ordered Hf0.2Zr0.8O2 in I4/mmm, Y_{Zr} (site 1 of 2), with 25% yttrium
functional: PBEsol
a-axis lattice constant: 3.599 Å
c-axis lattice parameter: 25.82 Å
average distance from the impurity site to the 8 nearest atoms: 2.298 Å
volume change per atom: 3.407 %